Computed values

- surface reaction AlClI* → AlI* + Cl* over η2-CuAl(001) (Al/Cu termination, b < c < a setting): harmonic transition-state theory on rev-vdW-DF2 (remark: this method missed its lab check on barriers) lg(k$_{fwd}$/s⁻¹) at 200 °C 8.5, lg(k$_{fwd}$/s⁻¹) at 300 °C 9.3, lg(k$_{fwd}$/s⁻¹) at 400 °C 9.8, log₁₀(k_−1/s⁻¹), reverse step, per site with θ = 1 for each reacting adsorbate, T = 300 °C 8.3
- surface step Si$_2$H$_6$* + F* → SiH$_3$SiH$_2$* + HF* on an Ru(0001) slab carrying 11.8 preadsorbed F atoms per nm², cell cross-section 1.02 nm^2: harmonic transition-state theory on RPBE//rev-vdW-DF2 (remark: it may split as it lands; only an estimate, as no saddle converged) common logarithm of the rate constant of the forward reaction in s⁻¹ per site, at 200 °C and unit coverages 1.0, common logarithm of the rate constant of the forward reaction in s⁻¹ per site, at 300 °C and unit coverages 3.1, common logarithm of the rate constant of the forward reaction in s⁻¹ per site, at 400 °C and unit coverages 4.6
- the reaction BH3* → BH2* + H* on Mo(321) precovered with 7.2 Br per nm², 1.11 nm² cell: harmonic transition-state theory on RPBE//rev-vdW-DF2 lg(k$_{fwd}$/s⁻¹) at 200 °C 13.0, lg(k$_{fwd}$/s⁻¹) at 300 °C 13.0, lg(k$_{fwd}$/s⁻¹) at 400 °C 13.1, log₁₀(k_−1/s⁻¹), reverse step, per site with θ = 1 for each reacting adsorbate, T = 300 °C 7.9
- the reaction CH3CH2OH* → CH3CHOH* + H* on Ir(111) precovered with 1.9 (EtCp) per nm², 1.61 nm² cell: harmonic transition-state theory on rev-vdW-DF2 (remark: this method missed its lab check on clean surfaces' barriers) lg(k$_{fwd}$/s⁻¹) at 200 °C 6.3, lg(k$_{fwd}$/s⁻¹) at 300 °C 7.3, lg(k$_{fwd}$/s⁻¹) at 400 °C 8.1, log₁₀(k_−1/s⁻¹), reverse step, per site with θ = 1 for each reacting adsorbate, T = 300 °C 7.8
- the reaction CoCp2* → Co(cyclo[CCHCHCHCH])(Cp)* + H* on Co/Si-terminated CoSi(100) precovered with 10.2 H per nm², 1.56 nm² cell: harmonic transition-state theory on r²SCAN+rVV10//rev-vdW-DF2 (remark: the same calculation in rev-vdW-DF2 missed its lab check on clean surfaces' barriers; the energy of spin polarization is rev-vdW-DF2's; includes a transfer of charge that depends on the cell, and is probably overstated; the slab's lower magnetic state isn't used; may be too fast, as any rise to the separated fragments isn't counted) lg(k$_{fwd}$/s⁻¹) at 200 °C 9.1, lg(k$_{fwd}$/s⁻¹) at 300 °C 9.6, lg(k$_{fwd}$/s⁻¹) at 400 °C 10.0
- reaction Rh(MeCp)(chd)* → Rh(cyclo[C(CH2)CHCHCHCH])(chd)* + H* on Rh(211) precovered with 7.9 O per nm², 1.78 nm² cell, chd: 1,3-cyclohexadiene: harmonic transition-state theory on r²SCAN+rVV10//rev-vdW-DF2 (remark: the same calculation in rev-vdW-DF2 missed its lab check on clean surfaces' barriers; the layer rearranges into a higher form than its reference, and a lower one may exist; an adsorbate's ring lies on the surface, and has nearly left its metal; the slab's lower magnetic state isn't used; may be too fast, as any rise to the separated fragments isn't counted) lg(k$_{fwd}$/s⁻¹) at 200 °C 8.2, lg(k$_{fwd}$/s⁻¹) at 300 °C 9.0, lg(k$_{fwd}$/s⁻¹) at 400 °C 9.6
- reaction Co(iPr-dad)2* → Co(CH3CH(CH3)NCHCNCH(CH3)CH3)(iPr-dad)* + H* on Si-terminated CoSi2(111) precovered with 4.0 CH3 per nm², 1.49 nm² cell, iPr-dad: 1,4-diisopropyl-1,4-diazabutadiene: harmonic transition-state theory on rev-vdW-DF2 (remark: this method missed its lab check on clean surfaces' barriers; the layer rearranges into a higher form than its reference, and a lower one may exist; may be too fast, as any rise to the separated fragments isn't counted) lg(k$_{fwd}$/s⁻¹) at 200 °C 7.0, lg(k$_{fwd}$/s⁻¹) at 300 °C 8.0, lg(k$_{fwd}$/s⁻¹) at 400 °C 8.7
- surface reaction SiHCl$_3$* → SiHCl$_2$* + Cl* over Si-terminated NbSi$_2$(10$\bar{1}$2) with a preadsorbed Cl density of 9.1 per nm², cell cross-section 1.53 nm^2: harmonic transition-state theory on optB88-vdW//rev-vdW-DF2 (remark: the same calculation in rev-vdW-DF2 missed its lab check on clean surfaces' barriers; the surface itself rearranges; the layer rearranges into a lower form than its reference; an adsorbed state may be short-lived; the layer has a lower arrangement that the search missed; counts from the reactant's rearranged layer; the top may be too high, as its layer is in a higher form than the reactant's; the search may have missed a lower arrangement of the layer; may include a further rebuilding of the surface) lg(k$_{fwd}$/s⁻¹) at 200 °C -12.1, lg(k$_{fwd}$/s⁻¹) at 300 °C -8.0, lg(k$_{fwd}$/s⁻¹) at 400 °C -5.1
- the reaction RuHCl(CO)3* → RuCl(CO)3* + H* on Al/Ru-terminated RuAl(110): harmonic transition-state theory on rev-vdW-DF2 (remark: this method missed its lab check on barriers) lg(k$_{fwd}$/s⁻¹) at 200 °C 13.0, lg(k$_{fwd}$/s⁻¹) at 300 °C 13.1, lg(k$_{fwd}$/s⁻¹) at 400 °C 13.1, log₁₀(k_−1/s⁻¹), reverse step, per site with θ = 1 for each reacting adsorbate, T = 300 °C 7.8
- the reaction MoO(OH)Cl2* → MoO2Cl2* + H* on Mo/Si-terminated tetragonal MoSi2(110): harmonic transition-state theory on optB88-vdW//rev-vdW-DF2 (remark: the same calculation in rev-vdW-DF2 missed its lab check on barriers) lg(k$_{fwd}$/s⁻¹) at 200 °C 5.5, lg(k$_{fwd}$/s⁻¹) at 300 °C 6.8, lg(k$_{fwd}$/s⁻¹) at 400 °C 7.7, log₁₀(k_−1/s⁻¹), reverse step, per site with θ = 1 for each reacting adsorbate, T = 300 °C 5.0
- reaction HCl* → Cl* + H* on Ru/Si-terminated CsCl-type RuSi(110) precovered with 6.2 P per nm², cell cross-section 0.97 nm^2: harmonic transition-state theory on RPBE//rev-vdW-DF2 lg(k$_{fwd}$/s⁻¹) at 200 °C 7.5, lg(k$_{fwd}$/s⁻¹) at 300 °C 8.2, lg(k$_{fwd}$/s⁻¹) at 400 °C 8.7, log10 of the reactive sticking probability at 300 °C -7.0
- *CH$_3$CCH → *CH$_2$CCH + *H on the Hf/N-terminated HfN(100) facet: harmonic transition-state theory on r²SCAN+rVV10//rev-vdW-DF2 (remark: the same calculation in rev-vdW-DF2 missed its lab check on barriers) lg(k$_{fwd}$/s⁻¹) at 200 °C 2.6, lg(k$_{fwd}$/s⁻¹) at 300 °C 4.3, lg(k$_{fwd}$/s⁻¹) at 400 °C 5.5, log₁₀(k_−1/s⁻¹), reverse step, per site with θ = 1 for each reacting adsorbate, T = 300 °C 0.1, log10 of the reactive sticking probability at 300 °C 0.0
- reaction ZrCp2Cl2* + Al(CH3)2* → ZrCp2Cl* + Al(CH3)2Cl* on Al-terminated D023-ZrAl3(110): harmonic transition-state theory on rev-vdW-DF2 (remark: this method missed its lab check on barriers; only an estimate, as no saddle converged) common logarithm of the rate constant of the forward reaction in s⁻¹ per site, at 200 °C and unit coverages 7.1, common logarithm of the rate constant of the forward reaction in s⁻¹ per site, at 300 °C and unit coverages 8.1, common logarithm of the rate constant of the forward reaction in s⁻¹ per site, at 400 °C and unit coverages 8.7, log₁₀(k_−1/s⁻¹), reverse step, per site with θ = 1 for each reacting adsorbate, T = 300 °C 3.6
- the reaction CH2CHNCH2* → CH2NCHCH* + H* on Al-terminated Ni2Al3(10-11): harmonic transition-state theory on RPBE//rev-vdW-DF2 lg(k$_{fwd}$/s⁻¹) at 200 °C 0.3, lg(k$_{fwd}$/s⁻¹) at 300 °C 2.5, lg(k$_{fwd}$/s⁻¹) at 400 °C 4.1, log₁₀(k_−1/s⁻¹), reverse step, per site with θ = 1 for each reacting adsorbate, T = 300 °C 3.9, log10 of the reactive sticking probability at 300 °C 0.0